Within r2SCAN shifted to the HSE06 gap, rhombohedral O6PbPuRb2 (R-3m, no. 166) is found to have a refractive index at long wavelengths of 2.64, an electronic permittivity of 6.98, a refractive index at 589 nm of 2.88, a birefringence at long wavelengths of 0.015, a birefringence at 589 nm of 0.121 and an onset of direct absorption at 1 per μm of 1.26 eV.
Within r2SCAN shifted to the HSE06 gap, orthorhombic Lu2O6Pu (Immm, no. 71) is found to have a refractive index at long wavelengths of 2.54, an electronic permittivity of 6.46, a refractive index at 589 nm of 2.88, a birefringence at long wavelengths of 0.189, a birefringence at 589 nm of 0.319 and an onset of direct absorption at 1 per μm of 1.96 eV.
monoclinic BeTe2Zn (Cm, no. 8) was studied in r2SCAN+rVV10 shifted to the HSE06 gap, where its refractive index at long wavelengths equals 2.68, its electronic permittivity equals 7.16, its refractive index at 589 nm equals 2.87, its birefringence at long wavelengths equals 0.024, its birefringence at 589 nm equals 0.030 and its Abbe number equals 12.
Within r2SCAN+U+rVV10 shifted to the HSE06 gap, monoclinic Br6NaRb2Ti (C2/m, no. 12) is found to have a refractive index at long wavelengths of 1.81, an electronic permittivity of 3.27, a refractive index at 589 nm of 1.86, a birefringence at long wavelengths of 0.024, a birefringence at 589 nm of 0.032 and an onset of direct absorption at 1 per μm of 2.82 eV.
monoclinic Bi2Cl8KNa (P2/m, no. 10) was studied in r2SCAN+rVV10 shifted to the HSE06 gap, where its refractive index at long wavelengths equals 1.91, its electronic permittivity equals 3.65, its refractive index at 589 nm equals 1.98, its birefringence at long wavelengths equals 0.103, its birefringence at 589 nm equals 0.118 and its Abbe number equals 19.
Within r2SCAN shifted to the HSE06 gap, monoclinic Na3Pu2S6Ti (C2/m, no. 12) is found to have a refractive index at long wavelengths of 2.57, an electronic permittivity of 6.62, a refractive index at 589 nm of 3.03, a birefringence at long wavelengths of 0.596, a birefringence at 589 nm of 1.795 and an onset of direct absorption at 1 per μm of 1.68 eV.
Within r2SCAN+rVV10 shifted to the HSE06 gap, KNa2SbCl6 (R3) is found to have a refractive index at long wavelengths of 1.81, an electronic permittivity of 3.28, a refractive index at 589 nm of 1.87, a birefringence at long wavelengths of 0.020, a birefringence at 589 nm of 0.024 and a Abbe number of 19.
monoclinic GaRhSe3 (P2_1/m, no. 11) was studied in r2SCAN+rVV10 shifted to the HSE06 gap, where its refractive index at long wavelengths equals 3.29, its electronic permittivity equals 10.8, its refractive index at 589 nm equals 4.18, its birefringence at long wavelengths equals 0.361, its birefringence at 589 nm equals 0.810 and its onset of direct absorption at 1 per μm equals 1.70 eV.